First-principles data

aqueous [SiO₂F₂]²⁻ ion, tetrahedral, singlet
functional: B3LYP-D4/C-PCM with no outer waters
internuclear distance of the Si–F bond: 1.671 Å
Si–O(oxo) bond distance: 1.581 Å